DFT results

At the HSE06 with spin–orbit coupling level, the GaSb$_{0.9375}$P$_{0.0625}$–In$_{0.9375}$Al$_{0.0625}$As$_{0.875}$P$_{0.125}$ heterointerface, (001) orientation, at the in-plane lattice constant of GaSb shows a conduction band offset (second layer relative to the first layer) of -0.669 eV, a valence band offset (first layer relative to the second layer) of 0.580 eV, a calculated band gap of the first layer of 0.529 eV and a calculated band gap of the second layer of 0.440 eV. At the r2SCAN+rVV10 with HSE06 band edges level, a film of Ag$_3$Sn(001) (Pmmn) on BaTe$_3$(101) (P$\bar{4}$2$_1$m) (remark: this method failed a lab check: a barrier's change between two metals on one substrate) shows a Schottky barrier height for electrons of 0.36 eV and a Schottky barrier height for holes of 1.02 eV.